formula & space group & system & functional & VBM depth below vacuum [eV] \\
\hline
K$_3$O$_4$V & I$\bar{4}$2m & (100) surface plane, d$_{slab}$ = 13.9 Å & DFT-HSE06 & 5.73 \\
Bi3GaO6 & P21/c & (001) surface, 8.1 Å film & DFT-PBEsol & 5.28 \\
PbS$_2$Sn & P2$_1$/c & two-dimensional (2D) nanosheet, number of layers: 1 & r²SCAN+rVV10 & 4.71 \\
GaN$_5$Sc$_4$ & Immm & (001) surface plane, d$_{slab}$ = 7.8 Å & DFT-HSE06 & 3.63 \\
CdHg2Zn2Se5 & Imm2 & (010) surface, 4.2 Å film & DFT-PBEsol & 5.34 \\
GaAl2AsSb2 & Cm & (010) surface, 4.2 Å film & HSEsol & 5.64 \\
AlAsGaN & P222$_1$ & (110) surface plane, d$_{slab}$ = 3.6 Å & r²SCAN+rVV10 & 5.77 \\
MgO$_6$V$_2$ & C2/c & (001) surface plane, d$_{slab}$ = 8.1 Å & PBEsol+U & 7.95 \\